First-principles data

Task: estimate the DFT (r2SCAN) result for Sc3Ni2Rh in P4/mmm.
Answer: reflectance (450 nm) 33 %, reflectance (550 nm) 35 %, reflectance (633 nm) 47 % and reflectance (650 nm) 51 %

Task: estimate the DFT (r2SCAN) result for TmMn2Ge2 in I4/mmm.
Answer: states at the Fermi level per eV per atom of its element (Tm 5d) 0.62, states at the Fermi level per eV per atom of its element (Mn 3d) 0.66, states at the Fermi level per eV per atom of its element (Ge 4s) 0.029 and states at the Fermi level per eV per atom of its element (Ge 4p) 0.18

Task: estimate the r2SCAN+rVV10 result for rock-salt europium monotelluride.
Answer: sizes of spin moments (with spin-orbit coupling, Eu) 6.85 μB and net spin moment (with spin-orbit coupling) 6.98 μB per formula unit

Q: What does DFT (r2SCAN) give for Ag3InF7 in Cm?
A: The bulk modulus is 63 GPa.